Calculations on ZnIrBr₆ (P3) with PET-OMAD-S (machine-learned potential) (remark: doubtful: the cells may differ in a second way, such as a distortion that only some of them made, so their differences needn't come from the stated change) yield a configurational energy (R3̄ ordering taken as zero) of -8.842 meV per atom. Calculations on InTlF₆ (P3) with DFT (LDA) (remark: doubtful: it includes the strain energy of another functional's geometry) yield a configurational energy (R3̄ ordering taken as zero) of 0.776 meV per atom. With optPBE-vdW, we obtain for ZnRhF₆ (P3̄) (remark: doubtful: it includes the strain energy of another functional's geometry) a configurational energy (R3̄ ordering taken as zero) of 114.4 meV per atom. Calculations on AuAgF₆ (P3̄) with optB88-vdW (remark: doubtful: it includes the strain energy of another functional's geometry) yield a configurational energy (R3̄ ordering taken as zero) of 80.53 meV per atom.